Calculated properties

| compound | symmetry | case | experimental value | functional | calculated band gap [eV] |
|---|---|---|---|---|---|
| ordered SiZr0.5Ti0.5O4 | Cmm2 | - | - | mBEEF | 2.42 |
| ordered Mg0.5Hg0.5Te0.75Se0.25 | Fmm2 | - | - | HSE06 | 1.33 |
| Ta2V3Co | R-3m | - | - | r2SCAN | 0.00 |
| ordered YTe0.5Se0.5 | R3m | -0.75% uniaxial strain along [11-20] | - | r2SCAN | 0.00 |
| Mg5TiAl2 | C222 | - | - | SOGGA | 0.00 |
| Pb3SeTe2 | Immm | - | - | M06 | 1.37 |
| Zn3In2O6 | R3m | - | Zn3In2O6 (lamellar, wurtzite-type ZnO slabs interspersed with InO3 lamella, R-3m): band gap = 2.6 eV | LDA | 0.62 |
| tetragonal PbTiO3 | - | - | - | r2SCAN | 2.15 |